Formula & Symmetry & Functional & Result \\
\hline
CuCoIrS4 & Imma & r²SCAN & Ir-site Vzz -12.7 ×10²¹ V/m²; η of the EFG at Ir 0.30; size of the Ir NMR quadrupolar coupling CQ 250 MHz; highest nuclear quadrupole resonance frequency of iridium 127 MHz \\
monoclinic CuKNaP & P21/m & r2SCAN shifted to the HSE06 gap & direct optical absorption coefficient α at λ = 589 nm 7.8 per μm \\